DFT results

[r2SCAN+rVV10] W4Mo3Te6S8 (P-6), temperature: 300: four-phonon scattering rate of heat-carrying phonons normalized to their total rate at 300 K (Boltzmann equation, r2SCAN functional) = 6.4 %, phonon MFP at 50% of cumulative κL at 300 K from the Boltzmann transport equation with r2SCAN = 215.0 nm